Calculated properties

## titanium(II) sulfide (TiS) [P-6m2]
WC results
electronic DOS in a window of about ±0.2 eV centered on the Fermi energy: 0.207 states/eV per atom
Fermi-surface average of v_F: 2.140 10⁵ m/s